Simulation summary

crystal & symmetry & theory & remark & total magnetic moment per atom [Bohr magnetons per atom] \\
\hline
tetragonal V$_{14}$CsS$_{4}$ & P4/mmm, no. 123 & r2SCAN meta-GGA & the magnetic order is undecided & 0.05 \\